DFT results

formula; space group; case; theory; result
Rh4Co; R-3m; (10-11) surface, 4.6 Å film; DFT-PBEsol; work function 5.07 eV
Ge4 S1 Se2 Te1; P4mm; -; DFT-PBEsol; volume 22.4 Å³ per atom